Computed values

the TaNbW₂(1 1 0) surface (Fm3̄m) (9.1 Å film) was studied in DFT-HSE06, where its average DOS within approximately ±0.2 eV of the Fermi level equals 0.685 states/eV per atom. Within HISS, the Sr₃RhIn₃Sn₂(101̄0) surface (P6̄2m) (13.3 Å film) is found to have an average DOS within approximately ±0.2 eV of the Fermi level of 0.516 states/eV per atom. Within DFT-HSE06, the Ni₃Ge₂(0001) surface (R3̄m) (12.2 Å film) is found to have an average DOS within approximately ±0.2 eV of the Fermi level of 0.413 states/eV per atom. Within HSE12s, TaW4Mo4 (I4/mmm) is found to have an average DOS within approximately ±0.2 eV of the Fermi level of 0.363 states/eV per atom. the V₂Ni₁₃(0 0 1) surface (P1̄) (12.3 Å film) was studied in HISS, where its average DOS within approximately ±0.2 eV of the Fermi level equals 0.504 states/eV per atom. Within DFT-HSE06, Nb₆VPt (I4/mmm) is found to have an average DOS within approximately ±0.2 eV of the Fermi level of 0.619 states/eV per atom. Ni₆SnSe₂ (I4mm) was studied in DFT-HSE06, where its average DOS within approximately ±0.2 eV of the Fermi level equals 0.396 states/eV per atom. the Hf₄InC₂As(112̄0) surface (P6̄m2) (6.7 Å film) was studied in r²SCAN+SOC, where its average DOS within approximately ±0.2 eV of the Fermi level equals 0.533 states/eV per atom. Within DFT (LDA), an ultrathin sheet of MnAsS₄ (C2/m) (1 layer) is found to have an average DOS within approximately ±0.2 eV of the Fermi level of 0.184 states/eV per atom, a spin polarization P close to the Fermi level of -62.06 % and a largest local spin magnetic moment μ_spin of 2.220 Bohr magnetons. the Pt₄PdZn₅(1 0 1) surface (P4/mmm) (11.2 Å film) was studied in DFT-HSE06, where its average DOS within approximately ±0.2 eV of the Fermi level equals 0.221 states/eV per atom. Sc₂SiSe (R3̄m) was studied in vdW-DF2, where its average DOS within approximately ±0.2 eV of the Fermi level equals 0.207 states/eV per atom and its ⟨vF⟩ equals 5.039 10⁵ m/s. Within rVV10, Hf₂VS₄Te₂ (C2/m) (remark: doubtful) is found to have an average DOS within approximately ±0.2 eV of the Fermi level of 0.515 states/eV per atom. the Cu3Au-type Pt₃Sn(1 1 1) surface (4.6 Å film) was studied in mTASK, where its average DOS within approximately ±0.2 eV of the Fermi level equals 0.950 states/eV per atom. the WRhPtNi(1 0 0) surface (I4̄m2) (3.8 Å film) was studied in DFT-PBEsol, where its average DOS within approximately ±0.2 eV of the Fermi level equals 1.166 states/eV per atom. Within r²SCAN+SOC, Y₅AuTe₄ (I4/m) is found to have an average DOS within approximately ±0.2 eV of the Fermi level of 0.353 states/eV per atom. the BaCaLa(1 0 0) surface (P4/nmm) (9.8 Å film) was studied in BEEF-vdW, where its average DOS within approximately ±0.2 eV of the Fermi level equals 1.806 states/eV per atom. Within r²SCAN+rVV10, the Co₂NiSi₃(101̄0) surface (P3̄m1) (13.5 Å film) is found to have an average DOS within approximately ±0.2 eV of the Fermi level of 0.547 states/eV per atom. Within DFT-PBEsol, a (010) slab of Mg₃Ga₂Al (about 7 Å thick ({001} on the underlying tetragonal axes)) is found to have an average DOS within approximately ±0.2 eV of the Fermi level of 0.428 states/eV per atom. Within rev-vdW-DF2, the Au₈Ga₂Sb(1 1 0) surface (C2/m) (3.7 Å film) is found to have an average DOS within approximately ±0.2 eV of the Fermi level of 0.338 states/eV per atom. Within DFT-r2SCAN, the (100) surface of Ag3Cu (P4/nmm) (8.5 Å film) is found to have an average DOS within approximately ±0.2 eV of the Fermi level of 0.348 states/eV per atom. Within DFT-PBEsol, the (11-20) surface of MnFe2Ni (P-6m2) (4.9 Å film) is found to have an average DOS within approximately ±0.2 eV of the Fermi level of 1.299 states/eV per atom and a spin polarization P close to the Fermi level of -21.86 %. Within DFT-HSE06, the Ir₇Rh₃(1 0 0) surface (C2/m) (13.5 Å film) is found to have an average DOS within approximately ±0.2 eV of the Fermi level of 0.919 states/eV per atom. Within DFT-r2SCAN, a (100) slab of TiPt₃ (about 8 Å thick) is found to have an average DOS within approximately ±0.2 eV of the Fermi level of 0.790 states/eV per atom. Within r²SCAN+rVV10, the Ru₂Co₂CuAl₅(1 1 0) surface (P4/mmm) (8.4 Å film) is found to have an average DOS within approximately ±0.2 eV of the Fermi level of 0.579 states/eV per atom. the Ta₂WMo₆(0 0 1) surface (C2/m) (9.8 Å film) was studied in DFT-HSE06, where its average DOS within approximately ±0.2 eV of the Fermi level equals 0.563 states/eV per atom. Within DFT-r2SCAN, the Mg₂Rh₆C(1 1 1) surface (Fm3̄m) (13.6 Å film) is found to have an average DOS within approximately ±0.2 eV of the Fermi level of 0.757 states/eV per atom. Within DFT-PBEsol, the Ta₅Nb₃(1 1 0) surface (P4/mmm) (9.3 Å film) (remark: doubtful) is found to have an average DOS within approximately ±0.2 eV of the Fermi level of 1.182 states/eV per atom. PdAl₄Si (R3̄m) was studied in DFT-r2SCAN, where its average DOS within approximately ±0.2 eV of the Fermi level equals 0.293 states/eV per atom. Within DFT-r2SCAN, the (0001) surface of hcp Sn (P63/mmc) (5.3 Å film) is found to have an average DOS within approximately ±0.2 eV of the Fermi level of 0.354 states/eV per atom. Within DFT-PBEsol, the TaNb₄Ge₃(1 0 1) surface (I4/mcm) (9.1 Å film) is found to have an average DOS within approximately ±0.2 eV of the Fermi level of 0.633 states/eV per atom. the HfTiN₂(112̄0) surface (P6₃/mmc) (7.7 Å film) was studied in DFT-PBEsol, where its average DOS within approximately ±0.2 eV of the Fermi level equals 0.412 states/eV per atom. the Y₅PdAl₄(1 1 0) surface (P4/mmm) (5.0 Å film) was studied in DFT-PBEsol, where its average DOS within approximately ±0.2 eV of the Fermi level equals 0.861 states/eV per atom.